DFT (PBEsol) predicts that a Sn_Al center in InAlTe₃ (space group R3̄, #148) (1 in 6) has a density of states N(E) averaged over approximately EF ± 0.4 eV of 0.165 states/eV per atom. r2SCAN meta-GGA predicts that N substituting for C (site 4 of 4) in Si5C4Ge (space group Cm) (8.33% N) has a density of states N(E) averaged over approximately EF ± 0.4 eV of 0.121 states/eV per atom. vdW-DF2 gives an Al_Si center (site 1 of 8) in Sn₃Si₄ (space group R3m, #160) (4.17% Al) a density of states N(E) averaged over approximately EF ± 0.4 eV of 0.153 states/eV per atom. PW91 predicts that SnSi3C2Ge2 (space group P3m1) (remark: doubtful) has a density of states N(E) averaged over approximately EF ± 0.4 eV of 0.105 states/eV per atom. DFT (PBEsol) predicts that Sn2PbSi3Ge6 (space group Cm) has a density of states N(E) averaged over approximately EF ± 0.4 eV of 0.085 states/eV per atom and a ΔE_mix vs. Cm SnSiGe₂ and Cm PbSiGe₂ of 3.007 meV atom⁻¹. PBEsol+SOC predicts that an As_Si center (site 1 of 4) in Pt₃PdSi₄ (space group Pm, #6) (25% As) has a density of states N(E) averaged over approximately EF ± 0.4 eV of 0.337 states/eV per atom. r2SCAN meta-GGA gives P substituting for N (next to 2 Hf and 4 Zr) in HfZr3N4 (space group Cmmm) (6.25% P) a density of states N(E) averaged over approximately EF ± 0.4 eV of 0.314 states/eV per atom. r2SCAN meta-GGA gives Cl substituting for C in V2AlC MAX phase (space group P63/mmc) (25% Cl) a density of states N(E) averaged over approximately EF ± 0.4 eV of 0.631 states/eV per atom. vdW-DF-C09 predicts that Zr3Ru3VSi2 (space group P-62m) has a density of states N(E) averaged over approximately EF ± 0.4 eV of 0.630 states/eV per atom. DFT (PBE) gives MgFeB₄ (space group P6/mmm, #191) a density of states N(E) averaged over approximately EF ± 0.4 eV of 0.448 states/eV per atom, a DOS spin polarization near EF of -19.00 % and a largest on-site spin moment of 2.093 Bohr magnetons. DFT (PBEsol) predicts that Zn substituting for Al (site 2 of 2) in D022 NbAl3 (space group I4/mmm) (1 in 27) (remark: doubtful) has a density of states N(E) averaged over approximately EF ± 0.4 eV of 0.194 states/eV per atom. rev-vdW-DF2 gives a V_P⁰ center in PtPBr (space group P3m1, #156) (27-atom cell) a density of states N(E) averaged over approximately EF ± 0.4 eV of 0.356 states/eV per atom. DFT (PBEsol) predicts that an Al_Si⁰ center in Ba₃Al₂Si₂ (space group Immm, #71) (35-atom cell) has a density of states N(E) averaged over approximately EF ± 0.4 eV of 0.577 states/eV per atom. DFT (PBE) predicts that a neutral O interstitial in rock-salt InN (space group Fm-3m) (32-atom cell) has a density of states N(E) averaged over approximately EF ± 0.4 eV of 0.015 states/eV per atom. DFT-LDA predicts that CSi₄ (space group P1, #1) has a density of states N(E) averaged over approximately EF ± 0.4 eV of 0.086 states/eV per atom. r2SCAN meta-GGA predicts that a Pd_Ge⁰ center in Ca₂Pd₃Ge (space group R3̄m, #166) (24-atom cell) has a density of states N(E) averaged over approximately EF ± 0.4 eV of 0.336 states/eV per atom. DFT (PBE) gives PtPd₃Si₂Ge₂ (space group Cmc2₁, #36) a density of states N(E) averaged over approximately EF ± 0.4 eV of 0.280 states/eV per atom. GFN1-xTB (tight binding) gives NbMo3Se8 (space group Imm2) (remark: doubtful: the average over energy may be far from the value at the Fermi level itself, and can even change the other way) a density of states N(E) averaged over approximately EF ± 0.4 eV of 0.319 states/eV per atom. MS2 predicts that Pb substituting for Tl in Tl2VCS (space group P-6m2) (12.5% Pb) has a density of states N(E) averaged over approximately EF ± 0.4 eV of 0.259 states/eV per atom, a DOS spin polarization near EF of 22.60 %, a total magnetization of the cell of 4.119 Bohr magnetons and a largest on-site spin moment of 1.354 Bohr magnetons. optB88-vdW predicts that orthorhombic palladium disulfide (space group Pbca, #61) has a density of states N(E) averaged over approximately EF ± 0.4 eV of 0.185 states/eV per atom. DFT (PBEsol) predicts that a neutral Zr vacancy (site 1 of 2) in HfZr2TiSi4 (space group Pm) (32-atom cell) has a density of states N(E) averaged over approximately EF ± 0.4 eV of 0.423 states/eV per atom. GFN1-xTB (tight binding) gives zirconium triselenide (ZrSe₃) (space group P2₁/m, #11) a density of states N(E) averaged over approximately EF ± 0.4 eV of 0.212 states/eV per atom. DFT (PBE) gives a Hf_Ti center (site 2 of 3) in TaTi₃Si₄ (space group Pmmm, #47) (8.33% Hf) a density of states N(E) averaged over approximately EF ± 0.4 eV of 0.602 states/eV per atom. rSCAN predicts that ZrTaB₄ (space group P6/mmm, #191) has a density of states N(E) averaged over approximately EF ± 0.4 eV of 0.227 states/eV per atom.